Computed values

formula & symmetry & theory & remark & result \\
\hline
film of HfGe on Ge(110) & - & r2SCAN with HSE06 band edges & - & n-type SBH 0.635 eV; p-type SBH 0.0174 eV \\
Mg2Ge(110) (Fm-3m) grown on Ag2SiO3(011) (P212121) & - & r2SCAN+rVV10 with HSE06 band edges & - & valence band offset of the film with respect to the substrate 1.81 eV; conduction band offset of the film with respect to the substrate 0.210 eV \\
PtO2(100) (Pnnm) grown on BaTiO3(110) (P4mm) & - & r2SCAN+rVV10 with HSE06 band edges & - & valence band offset of the film with respect to the substrate 0.909 eV; conduction band offset of the film with respect to the substrate -0.262 eV \\
BaS3(001) (P-421m) on a MgO(100) (Fm-3m) substrate & - & r2SCAN+rVV10 & - & work per unit area to separate the interface into two free surfaces 0.320 J/m²; shortest interatomic distance across the interface 2.78 Å; interface dipole -0.161 eV \\
interface of CdS with In0.875Ga0.125As0.5625P0.4375, coherently strained to (110)-oriented InP & - & HSE06 with spin–orbit coupling & this method failed a lab check: barrier for electrons & conduction band offset of the second layer with respect to the first layer -0.0152 eV \\
MgGeP2(001) (I-42d) grown on SrBi2Ta2O9(100) (Cmc21) & - & r2SCAN+rVV10 with HSE06 band edges & - & valence band offset of the film with respect to the substrate 2.14 eV; conduction band offset of the film with respect to the substrate 0.494 eV \\
interface of InAs with In0.8125Al0.1875As, coherently strained to (001)-oriented InAs & - & HSE06 with spin–orbit coupling & - & conduction band offset of the second layer with respect to the first layer 0.240 eV; valence band offset of the first layer with respect to the second layer 0.0493 eV; theoretical band gap of the first layer 0.300 eV; theoretical band gap of the second layer 0.589 eV \\
P42/mnm TaO2(110) on I41/amd ZrSiO4(110) & - & r2SCAN+rVV10 with HSE06 band edges & this method failed a lab check: a barrier's change between two metals on one substrate & n-type SBH 1.06 eV; p-type SBH 5.43 eV \\
Ag(111) (Fm-3m) on a Xe(111) (Fm-3m) substrate & - & r2SCAN+rVV10 & - & shortest interatomic distance across the interface 3.62 Å; interface dipole 0.617 eV \\
CuAl2(101) (I4/mcm) on an AgInSe2(101) (I-42d) substrate & - & r2SCAN+rVV10 & this method failed a lab check: work of separation & work per unit area to separate the interface into two free surfaces 1.16 J/m² \\
CaTe(100) (Fm-3m) on a KAs(001) (P212121) substrate & - & r2SCAN+rVV10 & - & work per unit area to separate the interface into two free surfaces 0.368 J/m²; shortest interatomic distance across the interface 3.21 Å; interface dipole 1.49 eV \\
TiN(100) (Fm-3m) on a LaOF(101) (P4/nmm) substrate, fit 2 & - & r2SCAN+rVV10 & - & shortest interatomic distance across the interface 2.06 Å; interface dipole 0.448 eV \\
OsSb2(101) (Pnnm) on a BaSnO3(100) (Pm-3m) substrate & - & r2SCAN+rVV10 & - & work per unit area to separate the interface into two free surfaces 1.40 J/m²; shortest interatomic distance across the interface 2.07 Å; interface dipole 0.809 eV \\
KCl(110) (rock salt type)/TiAl(101) interface & - & r2SCAN+rVV10 & this method failed a lab check: a work of adhesion's change between two substrates & reversible work per unit area to separate the interface into two free surfaces 0.490 J/m²; work of adhesion (capped at twice the metal surface energy) 0.492 J/m²; angle of contact 139 degrees \\
ZrNBr on SnS & - & HSE06 with r2SCAN's spin-orbit shift & - & theoretical band gap of the bottom layer 2.13 eV; theoretical band gap of the top layer 2.58 eV \\
GaAs/MgS0.9375Se0.0625 on GaAs(110) & - & HSE06 with spin–orbit coupling & - & valence band offset of the first layer with respect to the second layer 2.53 eV; theoretical band gap of the first layer 1.30 eV; theoretical band gap of the second layer 4.34 eV \\
SrZrO3(110) (Pm-3m) on a ZnGa2O4(110) (Fd-3m) substrate, fit 2 & - & r2SCAN+rVV10 & - & work per unit area to separate the interface into two free surfaces 2.67 J/m²; shortest interatomic distance across the interface 1.86 Å; interface dipole -1.33 eV \\
LaSF(001) (P4/nmm) grown on Te(10-10) (P3121) & - & r2SCAN+rVV10 with HSE06 band edges & - & valence band offset of the film with respect to the substrate -1.93 eV; conduction band offset of the film with respect to the substrate 0.0152 eV \\
RuB2(001) (Pmmn) on an YGe(001) (Cmcm) substrate, fit 4 & - & r2SCAN+rVV10 & - & work per unit area to separate the interface into two free surfaces 2.81 J/m²; shortest interatomic distance across the interface 2.10 Å; Φ(film) − Φ(substrate) 0.227 eV \\
I41/amd Sn(101) on Fm-3m YB12(111), fit 2 & - & r2SCAN+rVV10 & - & shortest interatomic distance across the interface 2.35 Å \\
I4/mmm Dy2O2Te(103) on Amm2 BaTiO3(010) & - & r2SCAN+rVV10 & - & work per unit area to separate the interface into two free surfaces 1.44 J/m²; shortest interatomic distance across the interface 2.07 Å; interface dipole 0.340 eV \\
AlP(110) (F-43m) grown on Sr3Sn2O7(100) (Cmcm) & - & r2SCAN+rVV10 with HSE06 band edges & - & valence band offset of the film with respect to the substrate 2.32 eV; conduction band offset of the film with respect to the substrate 0.450 eV \\
Ga2O3(01−12) (corundum structure)/Rh(111) interface & - & r2SCAN+rVV10 with HSE06 band edges & - & n-type SBH 1.72 eV \\
Cm B4C(010) on P-4m2 CdZnTe2(100) [zincblende (110)] & - & r2SCAN+rVV10 with HSE06 band edges & - & valence band offset of the film with respect to the substrate -0.978 eV; conduction band offset of the film with respect to the substrate 1.28 eV \\
GaSb(110) (F-43m) grown on MoO3(100) (Pnma), fit 2 & - & r2SCAN+rVV10 with HSE06 band edges & - & valence band offset of the film with respect to the substrate 2.56 eV; conduction band offset of the film with respect to the substrate -0.0266 eV \\
TiW(110) (Fd-3m) [bcc (110)] on a BN(110) (F-43m) substrate & - & r2SCAN+rVV10 & this method failed a lab check: work of separation & work per unit area to separate the interface into two free surfaces 3.60 J/m² \\
Nb6C5(021) (C2/m) on a Cu(111) (Fm-3m) substrate, fit 3 & - & r2SCAN+rVV10 & - & work per unit area to separate the interface into two free surfaces 2.88 J/m²; shortest interatomic distance across the interface 1.99 Å; Φ(film) − Φ(substrate) -1.56 eV \\
SnSe(010) (Cmcm) on an Ag2SiS3(001) (P21/c) substrate & - & r2SCAN+rVV10 & - & work per unit area to separate the interface into two free surfaces 0.444 J/m²; shortest interatomic distance across the interface 2.84 Å; interface dipole -0.448 eV \\
Ru3La–Al2O3 interface & - & r2SCAN & a learned potential made the glass & work function of the separated electrode 2.54 eV; unrelaxed work of adhesion 2.05 J/m² \\
Ge3 Ti3 V2 & P63/mcm & PBEsol & - & atomic volume 14.7 Å³ per atom \\
CaIn2P2(0001) (P63/mmc) on a GaP(111)B (F-43m) substrate & - & r2SCAN+rVV10 & - & work per unit area to separate the interface into two free surfaces 1.99 J/m²; shortest interatomic distance across the interface 2.48 Å; interface dipole -1.04 eV \\
Ge/Cd0.625Mg0.375S on ZnSe0.75Te0.25(110) & - & HSE06 with spin–orbit coupling & this method failed a lab check: barrier for electrons & conduction band offset of the second layer with respect to the first layer 0.0971 eV \\